Simulation summary

formula & case & theory & remark & result \\
\hline
Si52N56H16 supercell representing Si-rich amorphous SiN:H with 13 at% H & reaction Si-H + H2 → Si-H + H2 of one molecule with one Si-H bond, for one typical Si–H bond of length 1.48 Å, with Si bound to 1 H and 3 N and the departing H bound to 1 Si & PBE0-D3(BJ) on r²SCAN+rVV10 geometries & the glass is a bond-switching model & calculated gap of the cell at Γ (before the molecule comes) 4.09 eV; calculated gap of the cell at Γ (with the molecule beside it, before it reacts) 4.08 eV; calculated gap of the cell at Γ (at the transition state) 4.08 eV; calculated gap of the cell at Γ (in the product) 4.09 eV \\
amorphous Hf2Si2O5N2 & reaction Si-O + HCl → Si-Cl + H-O of one molecule with one Si-O bond, at one 1.62 Å bond picked as typical, with the attacked Si bonded to 4 O, and the leaving O to 1 Si and 2 Hf at angles of 125° and 126° to the bond & PBE0-D3(BJ) on r²SCAN+rVV10 geometries & a learned potential made the glass; the molecule falls apart with no barrier; the attacked bond doesn't fully break & calculated gap of the cell at Γ (in the product) 5.42 eV \\
La2Si2O7 in the amorphous state & reaction Si-O + HBr → Si-Br + H-O of one molecule with one Si-O bond, scissile bond of 1.7 Å chosen to give a low-energy product, attacked Si center 4-fold coordinated by O, departing O 2-fold by Si with a bond angle of 140° & PBE0-D3(BJ) on r²SCAN+rVV10 geometries & a learned potential made the glass & calculated gap of the cell at Γ (before the molecule comes) 6.68 eV \\
amorphous SiOₓ with x = 1.75 (modelled as Si40O70) & reaction Si-O + HBr → Si-Br + H-O of one molecule with one Si-O bond, at one 1.63 Å bond picked as typical, with the attacked Si bonded to 3 O and 1 Si, and the leaving O to 2 Si at an angle of 147° to the bond & r²SCAN+rVV10 & the glass is a bond-switching model; the attacked bond doesn't fully break & calculated gap of the cell at Γ (in the product) 4.27 eV \\
amorphous InGaZnO4 & reaction Ga-O + H2O → Ga-OH + H-O of one molecule with one Ga-O bond, at one 2.13 Å bond picked for a low transition state, with the attacked Ga bonded to 5 O, and the leaving O to 2 Zn, 1 In and 1 Ga at angles of 93°, 121° and 129° to the bond & PBE0-D3(BJ) on r²SCAN+rVV10 geometries & a learned potential made the glass & calculated gap of the cell at Γ (before the molecule comes) 3.42 eV \\
Al3O3N in the amorphous state & reaction Al-O + NH3 → Al-NH2 + H-O of one molecule with one Al-O bond, one site selected as typical, initial bond length 1.77 Å, attacked Al linked to 3 O and 1 N, leaving-group O to 3 Al at 112° and 114° to the bond being broken & PBE0-D3(BJ) on r²SCAN+rVV10 geometries & a learned potential made the glass; the attacked bond doesn't fully break & calculated gap of the cell at Γ (in the product) 5.52 eV \\